Tl hopping along O-Si⁴⁺-O at a Si(110)/SiO2 interface, model C (around 9: Si-O-Si 133° and 155°) with charge +1
functional: PET-MAD (a learned potential)
energy after the jump minus energy before: 5.53 eV
activation barrier E_a for the diffusion jump: 6.32 eV

a (11-21) grain boundary in Ru with S in hole 1
functional: PET-MAD (a learned potential)
segregation energy normalised per defect: -0.0790 eV
grain boundary formation energy: 0.62 J m-2
grain-boundary free volume: 0.701 Å

Ga_Si at the a-Ti0.50(Si,Ge)0.50/Si0.5Ge0.5 contact (sample 13, plane 1, site 1, neighbours: 2 Ge, 2 Si)
functional: r2SCAN (VASP, relaxed)
segregation energy relative to the bulk: -0.273 eV
change in electron Schottky barrier height: 0.0924 eV
dopant-induced volume change: 2.37 Å^3

O_ads on W(110) covered with one monolayer of Re (strain = -2%)
functional: PET-MAD (a learned potential)
adsorption energy of oxygen at a coverage of 1/4 ML: -3.96 eV
adsorption energy of oxygen on increasing the coverage from 1/4 to 1/2 ML: -4.04 eV
oxygen adsorption energy for the coverage step from 1/2 to 1 ML: -3.50 eV
surface-normal vibrational wavenumber of O at 1/4 ML: 500 cm-1

O/Rh(111) (ε = +2%)
functional: BEEF-vdW (VASP, free layers: 2, k points: 12, layers: 4)
adsorption energy of oxygen at a coverage of 1/4 ML: -1.83 eV
adsorption energy of oxygen on increasing the coverage from 1/4 to 1/2 ML: -1.50 eV
oxygen adsorption energy for the coverage step from 1/2 to 1 ML: -0.853 eV

a Σ13(510) grain boundary in Cu with C in hole 1 and O for its roomy atom and its tight atom taken out
functional: PET-MAD (a learned potential)
segregation energy normalised per defect: -0.72 eV
grain-boundary free volume: 1.03 Å

sulfur-substituted Σ17(530) boundary in copper (second structure, solute on the loosely packed site)
functional: PET-MAD (a learned potential, grain ang: 18, relaxed ang: 13)
segregation energy normalised per defect: -0.542 eV
grain boundary formation energy: 1.03 J m-2
grain-boundary free volume: 0.817 Å

selenium dopant replacing germanium at site 5 of atomic plane 3 (coordinated by 2 Ge and 2 Si) at the interface between Si0.5Ge0.5 and amorphous Ti0.50(Si,Ge)0.50, wide sample 7
functional: r2SCAN (VASP, relaxed)
segregation energy relative to the bulk: -1.59 eV
change in electron Schottky barrier height: -0.304 eV
dopant-induced volume change: -2.18 Å^3

oxygen on V(110) at +1% strain
functional: the mean of r2SCAN and BEEF-vdW
adsorption energy of oxygen at a coverage of 1/4 ML: -5.18 eV
adsorption energy of oxygen on increasing the coverage from 1/4 to 1/2 ML: -4.60 eV
oxygen adsorption energy for the coverage step from 1/2 to 1 ML: -3.70 eV
work function at 1/4 ML relative to the clean surface: -0.14 eV
surface-normal vibrational wavenumber of O at 1/4 ML: 500 cm-1
energy change ΔE for reversing the order of the top two layers beneath an oxygen adlayer: 0.00 eV per atom

P substituting for Si in plane 5 (site 1, 4 Si neighbors) at the a-Co0.50Si0.50/Si interface, sample 1
functional: a tunnelling model on r2SCAN (our DFT code, unrelaxed, k points: 4)
decimal logarithm of the specific contact resistivity in ohm cm²: -9.47

O/Pb(111) (ε = +3%)
functional: PET-MAD (a learned potential)
adsorption energy of oxygen at a coverage of 1/4 ML: -2.44 eV
adsorption energy of oxygen on increasing the coverage from 1/4 to 1/2 ML: -2.57 eV
oxygen adsorption energy for the coverage step from 1/2 to 1 ML: -2.68 eV
surface-normal vibrational wavenumber of O at 1/4 ML: 259 cm-1

B migration along Si²⁺-N-Ge (N substituting for O and Ge for Si⁴⁺) at the Si(001)/SiO2 interface under +7.5% strain (model B, across site 26, Si-O-Si angle 153°)
functional: HSE06 (CP2K, on relaxed structures)
energy after the jump minus energy before: -0.376 eV
activation barrier E_a for the diffusion jump: 2.04 eV

Σ3(111) twin boundary in molybdenum with carbon atoms occupying interstitial positions 1 and 3
functional: LDA (SIESTA, on a learned potential's structure, single-ζ)
specific resistance: 1.076 fΩ m²

B_Ge at the a-Ti0.50(Si,Ge)0.50/Si0.5Ge0.5 contact (plane 4, site 3, 3 Ge + 1 Si neighbours, sample 3)
functional: PET-MAD (a learned potential, unrelaxed)
segregation energy relative to the bulk: 0.00678 eV

Si hop via Si0–Si2+–O at the (001) Si/SiO2 interface (model A, entry 7, d_Si–Si = 2.40 Å, θ_Si–O–Si = 136°)
functional: PET-MAD (a learned potential)
formation energy with the atom's chemical potential taken in crystalline Si: 3.21 eV
activation barrier E_a for the diffusion jump: 0.662 eV

Se_Si defect at film site 4 of Si/a-Ti0.50Si0.50 interface sample 6 (coordination environment: 6 Ti, 1 Si)
functional: r2SCAN
dopant-induced volume change: 4.76 Å^3
residual energy (dopant removed): 0.00079 eV
absolute residual volume change after dopant removal: 0.19 Å^3

a Σ3(112) grain boundary in Ir with P in hole 1
functional: r2SCAN
segregation energy normalised per defect: -1.54 eV
grain boundary formation energy: -0.416 J m-2
grain-boundary free volume: 0.786 Å
specific resistance: 0.6811 fΩ m²

interfacial B migration along Si(III)-O-Si(III) in Si(001)/SiO2 (structure B, bridge 6, θ(Si-O-Si) = 137°)
functional: PET-MAD (a learned potential)
energy after the jump minus energy before: -0.515 eV
activation barrier E_a for the diffusion jump: 0.575 eV

S for Si in plane 5 (site 1, with 4 Si as neighbours) at a contact of amorphous Ti0.50Si0.50 on Si, sample 17
functional: r2SCAN (VASP, relaxed)
segregation energy relative to the bulk: -0.218 eV
change in electron Schottky barrier height: -0.722 eV
dopant-induced volume change: -0.0669 Å^3

Se migration along Si⁴⁺–O–Al (Al substituting for Si⁴⁺) in amorphous SiO2 (model B, across site 2, Si–O–Si angle 117°)
functional: HSE06
formation energy with the atom's chemical potential taken in crystalline Si: -0.354 eV
energy after the jump minus energy before: -1.46 eV
activation barrier E_a for the diffusion jump: 0.141 eV

Si¹⁺–Ge–O pathway for silicon migration (germanium in place of one Si¹⁺, entry 16, Si–Si distance of 2.30 Å and Si–O–Si angle of 135°) in model A of the interface between (111) silicon and SiO2
functional: r2SCAN (VASP, relaxed)
formation energy with the atom's chemical potential taken in crystalline Si: 0.789 eV
energy after the jump minus energy before: 0.0703 eV

C diffusion along the Si³⁺-Si³⁺-O path at the Si(001)/SiO2 interface (model B, entry 1, Si-Si bond length 2.26 Å, Si-O-Si bond angle 123°) under -3.0% strain
functional: PET-MAD (a learned potential)
energy after the jump minus energy before: 1.93 eV
activation barrier E_a for the diffusion jump: 2.05 eV

oxygen on Pt_ML/Ru(0001) exposed to 1000 L O2 at 250 K
functional: kinetic Monte Carlo on the mean of r2SCAN and BEEF-vdW
O coverage: 0.00 ML

O/Ru(0001) after exposure to 15 L of O2 at 400 K
functional: kinetic Monte Carlo on the mean of r2SCAN and BEEF-vdW
O coverage: 0.59 ML

Σ13(510) grain boundary in W (second structure) with S at interstitial site 2
functional: PET-MAD (a learned potential)
segregation energy normalised per defect: -3.90 eV
grain-boundary free volume: 0.533 Å

Te diffusing via O-Si⁴⁺-O in a-SiO2 (model C, site 38, Si-O-Si bond angles of 127° and 138°)
functional: r2SCAN (VASP, on a learned potential's structure)
formation energy with the atom's chemical potential taken in crystalline Si: 1.67 eV
energy after the jump minus energy before: -1.31 eV

In for Si in plane 3 (site 1, with 4 Si as neighbours) at a contact of amorphous Ti0.50Si0.50 on Si, sample 7
functional: PET-MAD (a learned potential, unrelaxed)
segregation energy relative to the bulk: -0.26 eV

Σ17(410) grain boundary in Cu, second form, with its tight atom taken out
functional: PET-MAD (a learned potential)
segregation energy normalised per defect: -1.61 eV
grain boundary formation energy: 0.958 J m-2
grain-boundary free volume: 0.256 Å

O/Pt(111) (ε = +2%, 10 L O2 dosed at 450 K)
functional: PET-MAD (a learned potential)
differential adsorption energy ΔE_diff of the last O adatoms: -1.22 eV
mean adsorption energy of oxygen: -1.83 eV

single P atom hopping along the O-Si⁴⁺-O unit at site 28, with Si-O-Si bond angles of 142° and 130°, in model C of the +2.4%-strained SiO2/Si(110) interface
functional: PET-MAD (a learned potential)
formation energy with the atom's chemical potential taken in crystalline Si: 5.06 eV
energy after the jump minus energy before: -1.30 eV

O/Zr(0001) (ε = -2%)
functional: PET-MAD (a learned potential)
adsorption energy of oxygen at a coverage of 1/4 ML: -7.03 eV
adsorption energy of oxygen on increasing the coverage from 1/4 to 1/2 ML: -6.67 eV
oxygen adsorption energy for the coverage step from 1/2 to 1 ML: -6.53 eV
surface-normal vibrational wavenumber of O at 1/4 ML: 457 cm-1

N migration along the O–Si⁴⁺–O path in a-SiO2 (model A, around site 40, Si–O–Si angles 128° and 128°)
functional: HSE06
formation energy with the atom's chemical potential taken in crystalline Si: 3.63 eV
energy after the jump minus energy before: -1.12 eV
activation barrier E_a for the diffusion jump: 2.14 eV